Calculated properties

r2SCAN meta-GGA run on Rb3Y(IO3)6 in P-1 finished: average Bader volume per Rb atom = 26.2 Å^3, average Bader volume per Y atom = 12.7 Å^3, average Bader volume per I atom = 16.5 Å^3, average Bader volume per O atom = 17.1 Å^3
r2SCAN meta-GGA run on K2CrMoN4 in P1 finished: average Bader volume per K atom = 19.9 Å^3, average Bader volume per Cr atom = 8.8 Å^3, average Bader volume per Mo atom = 12.3 Å^3, average Bader volume per N atom = 18.0 Å^3
r2SCAN meta-GGA run on PtSi2 in Pnnm finished: average Bader volume per Pt atom = 21.1 Å^3, average Bader volume per Si atom = 13.4 Å^3
r2SCAN meta-GGA run on Mg3Rh2Al7 in C2/c finished: average Bader volume per Mg atom = 6.7 Å^3, average Bader volume per Rh atom = 38.6 Å^3, average Bader volume per Al atom = 16.5 Å^3
r2SCAN meta-GGA run on LiAgSe in Pmn21 finished: average Bader volume per Li atom = 3.7 Å^3, average Bader volume per Ag atom = 22.2 Å^3, average Bader volume per Se atom = 34.4 Å^3
r2SCAN meta-GGA run on NaTlReF6 in P-31c finished: average Bader volume per Na atom = 8.4 Å^3, average Bader volume per Tl atom = 32.5 Å^3, average Bader volume per Re atom = 11.8 Å^3, average Bader volume per F atom = 17.0 Å^3
r2SCAN meta-GGA run on Sr2Au4Zn3Si in P-4m2 finished: average Bader volume per Sr atom = 18.8 Å^3, average Bader volume per Au atom = 26.9 Å^3, average Bader volume per Zn atom = 15.3 Å^3, average Bader volume per Si atom = 17.7 Å^3
r2SCAN meta-GGA run on Y2Ge in Cmcm finished: average Bader volume per Y atom = 21.4 Å^3, average Bader volume per Ge atom = 36.9 Å^3